Calculated properties

crystal, space group, method, remark, result
IrSb2, "Fm-3m, #225", HSE06, doubtful: it includes the strain energy of another functional's geometry, formation energy -0.26 eV/atom
LuScO4, "Cm, #8", HSE06, doubtful, electron effective mass 1.47 m_e